DFT results

RPBE ΔSCF on r2SCAN+rVV10 geometries gives a surface Ru atom (bonded to 9 Ru, and to Zn of the adsorbate; level with the adsorbate-free surface's top heavy atom; one of 3 alike) beside the adsorbed product of the step ZnEt* → Zn* + Et* (earlier: ZnEt2 dissociates at its bond to Et) on bare (0001)-oriented ruthenium surface (0.99 nm⁻² coverage) (remark: its lab check passed, but had no case like this; the product may have lower forms) a Ru 3d5/2 binding energy (referenced to the Fermi level, calibrated to one measured line) of 279.60 eV and a Ru 3d5/2 BE shift from the substrate signal of -0.40 eV.